Crystal; Space group; Method; Result
NiIr2Zn5; I4/mmm; r²SCAN; "mean atoms-in-molecules (AIM) charge on Ni -0.10 e; mean atoms-in-molecules (AIM) charge on Ir -0.92 e; mean atoms-in-molecules (AIM) charge on Zn 0.39 e"
nickel germanide (Ni7Ge4); Imm2, orthorhombic; r²SCAN; "mean atoms-in-molecules (AIM) charge on Ni -0.10 e; mean atoms-in-molecules (AIM) charge on Ge 0.17 e"
Ti4Cr3Mn5; Amm2; r²SCAN; "mean atoms-in-molecules (AIM) charge on Ti 1.21 e; mean atoms-in-molecules (AIM) charge on Cr -0.40 e; mean atoms-in-molecules (AIM) charge on Mn -0.72 e"
intermetallic KBaPb4; F-43m, cubic; r²SCAN; "mean atoms-in-molecules (AIM) charge on K 0.73 e; mean atoms-in-molecules (AIM) charge on Ba 1.23 e; mean atoms-in-molecules (AIM) charge on Pb -0.49 e"